| compound | space group | case | functional | remark | result |
|---|---|---|---|---|---|
| hcp molybdenum | - | - | PBEsol+SOC | - | DOS within ~0.2 eV of EF 1.284 states/eV per atom; average Fermi velocity 5.089 10⁵ m/s; energy relative to bcc 446.7 meV/atom |
| Ge2N2O | Cmc21, No. 36 | +1.12% shear strain between [100] and [010] | r2SCAN | - | hole conductivity effective mass (directional harmonic mean) 1.396 m_0; strain-induced change in total energy 0.182 meV/atom; shear stress τ 0.509 GPa |
| AsCa4In4P3 | Pm, No. 6 | - | SG4 | doubtful: it includes the strain energy of another functional's geometry | formation enthalpy -0.62 eV/atom |
| MoVTe4 | P-3m1 | -1% biaxial strain in the (0001) plane | SCAN+rVV10 | - | maximum local spin moment 1.257 Bohr magnetons |
| CCoMn2Zn | P4/mmm, No. 123 | - | PBEsol | - | elastic modulus C13 105.0 GPa; elastic modulus C33 442.7 GPa; elastic modulus C44 84.41 GPa; maximum local spin moment 2.180 Bohr magnetons; magnetocrystalline anisotropy per atom (positive favours an easy axis over an easy plane) 0.313 meV/atom; magneto-crystalline anisotropy energy (MAE) per volume (positive values favour an easy axis) 4.685 MJ/m³ |
| PbZn3SSe3 | P3m1 | on the lattice of PbCd3SSe3 | GLLB-SC | - | calculated direct band gap 1.946 eV |
| Se4Te2VW2 | P3m1, No. 156 | - | r2SCAN | doubtful: it includes the strain energy of another functional's geometry | formation enthalpy -0.49 eV/atom |
| Fe3N2 | R-3c, No. 167 | - | r2SCAN | - | bulk modulus K 320 GPa |